Computed values

half-Heusler LiAlSi by the Wannier-Mott model (on r²SCAN's masses and permittivity) (remark: by the Wannier-Mott model) → calculated binding energy of the exciton associated with the optical gap 0.01 eV
Na8Tl7Ni8FeF48 in P312 by HSE06 → mass density 4.98 g/cc, decomposition energy (negative if stable) 15 meV per atom
CaHoCd4 in P6/mmm by r2SCAN → E_f -0.38 eV atom⁻¹
yttrium indium oxide (YInO3) in R-3 by r2SCAN → modulus of rigidity 62 GPa, Young's modulus E 165 GPa
TbPt2In in Pnma, point defect V_Pt⁰, Pt-rich limit by r2SCAN → formation energy E_f 1.80 eV
Ti6GaC in R-3, point defect He_i by r2SCAN → He–host binding energy for a single guest atom -2.55 eV, volume change on inserting one He atom 5.8 Å³, net cell magnetic moment change ΔM for one added He atom -5.79 μ_B
Rh6AgGa5 in Cmmm by r2SCAN → modulus of rigidity 78 GPa, Young's modulus E 207 GPa
Ag2HgSiTeS3 in Cm by a fit to the RPA's screening (on r²SCAN's bands) → reciprocal screening length 1.25 Å⁻¹